r²SCAN+rVV10 gives the reaction Hf-N + NH3 → Hf-NH2 + H-N of one molecule with one Hf-N bond in Hf2Si2O5N2 glass (at one 2.01 Å bond picked for a low transition state and for a low product, with the attacked Hf bonded to 4 O and 2 N, and the leaving N to 2 Si and 1 Hf at angles of 121° and 138° to the bond, in the product) (remark: a learned potential made the glass; other bonds change too; the attacked bond doesn't fully break) a Hf–N distance for the scissile bond (attacked to departing atom) of 2.24 angstrom, a Hf···N separation of the attacked centre and the guest molecule's N of 2.27 angstrom, a distance between the N of the molecule and the transferred H of 3.84 angstrom and an interatomic distance between the departing N and the migrating H of 1.03 angstrom.